1. Al10Si2O19 (Pm, monoclinic): DFT (r2SCAN) electron effective mass m_e* along the b direction 0.42 m0, conduction-band effective mass along a 0.67 m0, effective electron mass in the c direction 1.4 m0